[r2SCAN+rVV10] InSb4Te7 (P-3m1): ρ = 6.43 g cm⁻³, formation energy ΔE_cp relative to the most competing phases = 19 meV per atom, cohesive energy (E_coh) = 2.78 eV per atom, density of states at the Fermi level = 0.26 per eV per atom
[GGA-PBEsol] rhombohedral TlAuO2 (R-3m, no. 166): ρ = 11.10 g cm⁻³, formation energy ΔE_cp relative to the most competing phases = 81 meV per atom, density of states at the Fermi level = 0.39 per eV per atom
[r²SCAN] MoB-type WB: ρ = 15.63 g cm⁻³, cohesive energy (E_coh) = 7.46 eV per atom, density of states at the Fermi level = 0.28 per eV per atom; vs measured: density = 15.2 g/cm³ (298 K), cohesive energy = 7.73 eV per atom (tetragonal, atomization energy from thermochemical data at 298 K)
[r2SCAN+rVV10] hexagonal Sc5Pb3 (P63/mcm, no. 193): ρ = 7.33 g cm⁻³, formation energy ΔE_cp relative to the most competing phases = -73 meV per atom, cohesive energy (E_coh) = 4.41 eV per atom, density of states at the Fermi level = 0.62 per eV per atom
[r²SCAN] monoclinic Sr8Fe3N8 (C2/m, no. 12): ρ = 4.56 g cm⁻³, formation energy ΔE_cp relative to the most competing phases = 13 meV per atom, cohesive energy (E_coh) = 4.29 eV per atom, density of states at the Fermi level = 0.19 per eV per atom
[r2SCAN+rVV10] C18F16 (P-1): ρ = 2.15 g cm⁻³, formation energy ΔE_cp relative to the most competing phases = 340 meV per atom, cohesive energy (E_coh) = 5.36 eV per atom
[r²SCAN] triclinic Bi8TaSb7O32 (P-1, no. 2): ρ = 8.39 g cm⁻³, formation energy ΔE_cp relative to the most competing phases = 1 meV per atom, cohesive energy (E_coh) = 4.40 eV per atom
[r²SCAN] monoclinic Sr3Ga2P4 (C2/c, no. 15): ρ = 3.89 g cm⁻³, formation energy ΔE_cp relative to the most competing phases = -13 meV per atom, cohesive energy (E_coh) = 3.79 eV per atom; vs measured: density = 3.931 g/cm³ (monoclinic, single crystal, 200 K, X-ray density)
[r2SCAN+U] monoclinic CaLaCoNbO6 (Pc, no. 7): ρ = 5.71 g cm⁻³, formation energy ΔE_cp relative to the most competing phases = -6 meV per atom
[r2SCAN+U+rVV10] Ba16CdMn7I48 (P-1): ρ = 5.07 g cm⁻³, formation energy ΔE_cp relative to the most competing phases = 4 meV per atom
[r²SCAN] hexagonal SrAuAs (P63/mmc, no. 194): ρ = 8.03 g cm⁻³, formation energy ΔE_cp relative to the most competing phases = -118 meV per atom, cohesive energy (E_coh) = 3.76 eV per atom, density of states at the Fermi level = 0.03 per eV per atom
[r2SCAN+D4] tetragonal Bi2O2Se (I4/mmm, no. 139): ρ = 9.55 g cm⁻³, formation energy ΔE_cp relative to the most competing phases = -61 meV per atom
[r²SCAN] ThW2Si2C (P4/mmm): ρ = 11.55 g cm⁻³, formation energy ΔE_cp relative to the most competing phases = -24 meV per atom, cohesive energy (E_coh) = 6.91 eV per atom, density of states at the Fermi level = 0.40 per eV per atom
[r²SCAN] Ti6N (R-3): ρ = 4.65 g cm⁻³, formation energy ΔE_cp relative to the most competing phases = 12 meV per atom, cohesive energy (E_coh) = 5.31 eV per atom, density of states at the Fermi level = 0.79 per eV per atom
[r²SCAN] monoclinic BaAu11In (C2/m, no. 12): ρ = 15.37 g cm⁻³, formation energy ΔE_cp relative to the most competing phases = 21 meV per atom, cohesive energy (E_coh) = 3.49 eV per atom, density of states at the Fermi level = 0.28 per eV per atom
[r2SCAN+rVV10] tetragonal NaLiS (P4/nmm, no. 129): ρ = 1.99 g cm⁻³, formation energy ΔE_cp relative to the most competing phases = -16 meV per atom, cohesive energy (E_coh) = 3.35 eV per atom
[r²SCAN] monoclinic LiLaO2 (P21/c, no. 14): ρ = 5.64 g cm⁻³, formation energy ΔE_cp relative to the most competing phases = 10 meV per atom, cohesive energy (E_coh) = 5.83 eV per atom
[r2SCAN+rVV10] tetragonal In8MoAs7S32 (I-4, no. 82): ρ = 3.49 g cm⁻³, formation energy ΔE_cp relative to the most competing phases = 119 meV per atom, cohesive energy (E_coh) = 3.39 eV per atom
[r2SCAN+rVV10] half-Heusler ScPdBi: ρ = 8.95 g cm⁻³, formation energy ΔE_cp relative to the most competing phases = -137 meV per atom, cohesive energy (E_coh) = 4.65 eV per atom
[vdW-DF-cx] trigonal ZrSe2 (P-3m1, no. 164): ρ = 5.61 g cm⁻³, formation energy ΔE_cp relative to the most competing phases = -74 meV per atom; vs measured: density = 5.47 g/cm³
[HSE] La2CoMn6Rh7O24 (R-3): ρ = 7.11 g cm⁻³, formation energy ΔE_cp relative to the most competing phases = 17 meV per atom
[r²SCAN] cubic LaCu3Ni4O12 (Im-3, no. 204): ρ = 6.68 g cm⁻³, formation energy ΔE_cp relative to the most competing phases = -17 meV per atom, cohesive energy (E_coh) = 4.71 eV per atom, density of states at the Fermi level = 0.17 per eV per atom
[r²SCAN] tetragonal YPd2O4 (I41/a, no. 88): ρ = 7.35 g cm⁻³, formation energy ΔE_cp relative to the most competing phases = -20 meV per atom, cohesive energy (E_coh) = 5.19 eV per atom, density of states at the Fermi level = 0.34 per eV per atom
[r²SCAN] orthorhombic HfTi2Tc (Immm, no. 71): ρ = 8.88 g cm⁻³, formation energy ΔE_cp relative to the most competing phases = -12 meV per atom, cohesive energy (E_coh) = 5.83 eV per atom, density of states at the Fermi level = 0.91 per eV per atom
[r2SCAN+rVV10] trigonal MnIn36Te18Se17 (P3m1, no. 156): ρ = 5.65 g cm⁻³, formation energy ΔE_cp relative to the most competing phases = 48 meV per atom, cohesive energy (E_coh) = 3.12 eV per atom, density of states at the Fermi level = 0.00 per eV per atom
[r²SCAN] Rb3Ta(O2)4 (I-42m): ρ = 4.67 g cm⁻³, formation energy ΔE_cp relative to the most competing phases = 97 meV per atom, cohesive energy (E_coh) = 4.31 eV per atom
[r²SCAN] tetragonal DyIr2Si2 (I4/mmm, no. 139): ρ = 12.28 g cm⁻³, formation energy ΔE_cp relative to the most competing phases = -100 meV per atom, density of states at the Fermi level = 0.36 per eV per atom
[r2SCAN+rVV10] monoclinic Bi3SbSe6 (P21/m, no. 11): ρ = 6.94 g cm⁻³, formation energy ΔE_cp relative to the most competing phases = 24 meV per atom, cohesive energy (E_coh) = 3.04 eV per atom
[r2SCAN+rVV10] orthorhombic Li2Si3O7 (Pbcm, no. 57): ρ = 2.47 g cm⁻³, formation energy ΔE_cp relative to the most competing phases = 4 meV per atom, cohesive energy (E_coh) = 6.04 eV per atom
[r²SCAN] orthorhombic Y20Si11Bi (Amm2, no. 38): ρ = 4.75 g cm⁻³, formation energy ΔE_cp relative to the most competing phases = 6 meV per atom, cohesive energy (E_coh) = 5.04 eV per atom, density of states at the Fermi level = 0.52 per eV per atom
[r²SCAN] tetragonal Ba24RhSn7O40 (I-4, no. 82): ρ = 5.90 g cm⁻³, formation energy ΔE_cp relative to the most competing phases = 99 meV per atom, cohesive energy (E_coh) = 5.15 eV per atom
[r²SCAN] tetragonal MnSn2 (I4/mcm, no. 140): ρ = 7.65 g cm⁻³, formation energy ΔE_cp relative to the most competing phases = 48 meV per atom, cohesive energy (E_coh) = 3.21 eV per atom, density of states at the Fermi level = 0.36 per eV per atom